Computed values

Q: What does the study of doping limits (r2SCAN, against HSE06's band edges) give for cubic boron arsenide in No. 216?
A: The n-type pinning energy below the CBM is -0.20 eV and the p-type pinning energy relative to the VBM is -0.98 eV.

Q: What does the study of doping limits (r2SCAN, against HSE06's band edges) give for CdZn₃Se₄ in No. 215?
A: The n-type pinning energy below the CBM is -0.37 eV, the p-type pinning energy relative to the VBM is -0.34 eV and the lower of the n-type and p-type doping limits is -0.37 eV.